{"compound": "tetragonal SiSe2 (silicon(IV) selenide)", "space_group": "I-42d, no. 122", "method": "DFT (PBEsol)", "highest phonon frequency at q = 0 for the cell used in the calculation [cm-1]": 442.7}
{"compound": "rhombohedral BaAs2O4", "space_group": "R-3m, no. 166", "method": "rVV10", "harmonic mean of the directional hole effective masses [m_e]": 0.854}
{"compound": "orthorhombic Ti-Mo-Zn-Al compound TiMoZnAl", "space_group": "Pmmm, no. 47", "method": "DFT (PBEsol)", "ΔE_f [eV/atom]": -0.25}
{"compound": "Pb3S2Se", "space_group": "P4/mmm", "method": "DFT (r2SCAN)", "V/N [A^3/atom]": 27.6}
{"compound": "CuAu-ordered copper indium disulfide", "space_group": "P-4m2, no. 115", "method": "BEEF-vdW", "Hill-averaged shear modulus G_H [GPa]": 24.30, "VRH-averaged elastic modulus E [GPa]": 64.26, "second-order elastic constant C11 [GPa]": 103.5, "second-order elastic constant C12 [GPa]": 29.23, "second-order elastic constant C13 [GPa]": 49.50, "second-order elastic constant C33 [GPa]": 78.34}
{"compound": "K3TaS2Se2", "space_group": "Fmm2", "method": "DFT (PBEsol)", "V/N [A^3/atom]": 30.1}
{"compound": "LiCdPTe4", "space_group": "I-4", "method": "optB88-vdW", "softest optical mode frequency at q = 0 (negative if unstable) [cm-1]": 25.56}
{"compound": "Mn3Al", "space_group": "Fm-3m", "method": "DFT (PBEsol)", "remark": "not the ground state", "D(E) averaged from about 0.2 eV below to about 0.2 eV above E_F [states/eV per atom]": 1.385, "mean magnitude of the group velocity on the Fermi surface [10⁵ m/s]": 1.831, "spin polarization near the Fermi level [%]": 23.13, "largest local magnetic moment (spin contribution) [μ_B]": 0.660}
{"compound": "triclinic AgGaCl3Br", "space_group": "P1, no. 1", "system": "uniaxial strain ε = +1% along [100]", "method": "hybrid DFT (HSE06)", "remark": "without LO-TO splitting", "highest-frequency Γ mode without LO–TO splitting [cm-1]": 360}
{"compound": "monoclinic Ag6Si (silver silicide)", "space_group": "C2/m, no. 12", "method": "DFT-LDA", "D(E) averaged from about 0.2 eV below to about 0.2 eV above E_F [states/eV per atom]": 0.251}
{"compound": "In3GaSbAs3", "space_group": "Amm2", "method": "DFT (r2SCAN)", "ΔE_f [eV/atom]": -0.35}
{"compound": "orthorhombic Mg2Sc3TiC2Sn2", "space_group": "Fmmm, no. 69", "method": "SevenNet-0 (machine-learned potential)", "Hill-averaged shear modulus G_H [GPa]": 43.18, "VRH-averaged elastic modulus E [GPa]": 114.6, "highest phonon frequency at q = 0 for the cell used in the calculation [cm-1]": 569.9, "MgSc2CSn–MgTi2CSn mixing energy (P4/mmm endmembers as reference) [meV per atom]": 0.015, "polycrystalline Poisson's ratio ν (Hill average)": 0.327, "polycrystalline longitudinal elastic wave velocity v_l [km/s]": 6.009}
{"compound": "wurtz-kesterite CZSiS", "method": "DFT (r2SCAN)", "remark": "without LO-TO splitting", "highest-frequency Γ mode without LO–TO splitting [cm-1]": 511}
{"compound": "cubic Ba2RuTlO6 (barium ruthenium thallium oxide)", "space_group": "Fm-3m, no. 225", "system": "using the Ba2RuAlO6 cell parameters", "method": "DFT (r2SCAN)", "softest optical mode frequency at q = 0 (negative if unstable) [cm-1]": -115.2}
{"compound": "rhombohedral ordered PbSe0.2Te0.8", "space_group": "R3m, no. 160", "method": "DFT (r2SCAN)", "harmonic mean of the directional hole effective masses [m_e]": 0.556}
{"compound": "tetragonal ordered Ta0.5Nb0.5SiAs", "space_group": "P4mm, no. 99", "method": "rev-vdW-DF2", "calculated band gap [eV]": 0.00}